Calculations on a sheet of HfBiTe (two layers, parallel, Te over Hf) with SG4 (remark: doubtful) yield a workfunction of 4.54 eV.

With AK13, we obtain for ordered MgSn0.5Si0.5N2 in Cm, No. 8 (1/1 superlattice) a ⟨ε∞⟩ of 4.583 and a directionally averaged long-wavelength refractive index of 2.141.

Calculations on LaSc3As2P2 in Cmmm, No. 65 (1/1 superlattice) with r²SCAN yield a mass per unit volume of 4.585 g/cc, an average nearest-neighbor distance ⟨dNN⟩ of 2.746 Å, a cell length a of 7.904 Å, a unit-cell parameter b of 11.25 Å, a c of 3.955 Å and an average distance between As and its 6 nearest neighbours of 2.803 Å.

With rev-vdW-DF2, we obtain for 3R-moly disulfide a calculated VBM–CBM gap of 0.88 eV.

Calculations on 2H-carborundum with MACE-MPA-0 (machine-learned potential) yield a Hill shear modulus of 161.7 GPa, an isotropic Young's modulus in the Voigt–Reuss–Hill (VRH) scheme of 388.9 GPa, an elastic tensor component C11 of 456.1 GPa, an elastic tensor component C12 of 132.9 GPa, an elastic tensor component C13 of 52.51 GPa and an elastic tensor component C33 of 572.7 GPa. As measured, SiC (α, P63mc) has a shear modulus of 197 GPa and a Young's modulus of 466 GPa (ceramic, sintered, Hexoloy).

With PET-MAD-S 1.6 (machine-learned potential), we obtain for MoWAg2CuAl3 in P4mm, No. 99 (1/1 superlattice) an elastic tensor component C44 of 40.13 GPa, a highest phonon frequency at q = 0 for the cell used in the calculation of 383.0 1/cm, a VRH Poisson's ratio of 0.343, a longitudinal wave speed cL in a polycrystal of 5.055 km s⁻¹, a transverse acoustic velocity vT in polycrystalline form of 2.471 km s⁻¹ and an elastic Debye temperature θD of 333.6 K.

With RPA@r²SCAN, we obtain for Ti2MoCu in P4/mmm, No. 123 a formation energy per atom of -0.08 eV atom⁻¹.

With GFN1-xTB (tight binding), we obtain for NbMoS4 in R-3m, No. 166 (2/2 superlattice) (remark: doubtful: it relaxed to a cell whose proportions differ from the given one's by over 8%) a V/N of 17.0 Å³ per atom.

Calculations on LaGdTa2O8 in P-1, No. 2 (2/2 superlattice) with r²SCAN (remark: doubtful: it includes the strain energy of another functional's geometry) yield a formation energy per atom of -3.55 eV atom⁻¹.

Calculations on ordered Mn2FeAl0.5Ga0.5 in Pmmm, No. 47 (2/2 superlattice) with HSE06 yield a DOS near EF (about ±0.4 eV) of 0.403 states/eV per atom, a spin polarisation in the vicinity of the Fermi level of -36.15 % and a maximum local spin moment of 3.543 μB.

Calculations on ordered MgSnSb0.5P0.5As in P1, No. 1 (1/1 superlattice) with HSE06 yield an average electron effective mass of 0.11 m0.

Calculations on ordered Y3Zn0.5Cd0.5N in P4/mmm, No. 123 (1/1 superlattice) with r²SCAN yield a calculated VBM–CBM gap of 0.00 eV.

With GGA-PBEsol, we obtain for Mn2Mo2Fe in P4/m, No. 83 (1/1 superlattice) a V/N of 12.6 Å³ per atom.

With PET-MAD-S 1.6+D3(BJ) (machine-learned potential), we obtain for AcHClI in R3m a V/N of 27.1 Å³ per atom.

Calculations on Cs2BiSbTe4 in Pm, No. 6 (2/2 superlattice) with GGA-PBEsol (remark: doubtful) yield a hole eff. mass (directional harmonic avg.) of 1.221 m0.

With OFR2, we obtain for CuPtAl3 in P2/m, No. 10 (1/1 superlattice) (remark: doubtful: it includes the strain energy of another functional's geometry) a formation energy per atom of -0.61 eV atom⁻¹.